First-principles data

Au2CrInO4 [C2/m] was studied in PBEsol (remark: not the ground state), where its G_VRH equals 43.83 GPa, its Young's modulus (Voigt–Reuss–Hill average) equals 120.2 GPa, its maximum phonon frequency at Γ (simulation cell) equals 655.6 cm-1, its largest on-site spin moment equals 2.557 μB, its VRH Poisson's ratio equals 0.372 and its isotropic aggregate VP equals 4.656 km/s.

CsRb3S2 [P-4m2] was studied in PET-OMat-S (machine-learned potential), where its G_VRH equals 6.83 GPa, its Young's modulus (Voigt–Reuss–Hill average) equals 17.77 GPa, its c11 equals 23.56 GPa, its c12 equals 12.80 GPa, its c13 equals 8.03 GPa and its c33 equals 28.55 GPa.

Within PET-MAD-S 1.6 (machine-learned potential), Ga3Al3B2As8 [R3m] is found to have a G_VRH of 49.47 GPa, a Young's modulus (Voigt–Reuss–Hill average) of 122.2 GPa, a c11 of 143.3 GPa, a c12 of 43.67 GPa, a c13 of 35.06 GPa and a c33 of 177.9 GPa.

Nb4ZnAlC2 [P-6m2] was studied in SevenNet-0 (machine-learned potential), where its G_VRH equals 48.89 GPa, its Young's modulus (Voigt–Reuss–Hill average) equals 131.8 GPa, its c11 equals 204.6 GPa, its c12 equals 110.3 GPa, its c13 equals 116.1 GPa and its c33 equals 210.6 GPa.

Within PET-OMAD-S (machine-learned potential), Al2AsSb [P3m1] is found to have a G_VRH of 29.39 GPa, a Young's modulus (Voigt–Reuss–Hill average) of 75.24 GPa, a c11 of 97.01 GPa, a c12 of 40.06 GPa, a c13 of 31.17 GPa and a c33 of 115.1 GPa.

Within PET-OMat-S (machine-learned potential), MgPt4ZnSb [P4/mmm] is found to have a G_VRH of 51.42 GPa, a Young's modulus (Voigt–Reuss–Hill average) of 137.9 GPa, a c11 of 191.1 GPa, a c12 of 134.9 GPa, a c13 of 112.8 GPa and a c33 of 195.7 GPa.

Be2SnSiP4 [I-4] was studied in PET-OMAD-S (machine-learned potential), where its G_VRH equals 52.36 GPa, its Young's modulus (Voigt–Reuss–Hill average) equals 129.9 GPa, its c11 equals 134.4 GPa, its c12 equals 57.23 GPa, its c13 equals 58.33 GPa and its c33 equals 132.8 GPa.

Within PBEsol, Zn3WN4 [I-42m] is found to have a G_VRH of 63.91 GPa, a Young's modulus (Voigt–Reuss–Hill average) of 169.4 GPa, a c11 of 221.6 GPa, a c12 of 130.9 GPa and a c13 of 133.8 GPa.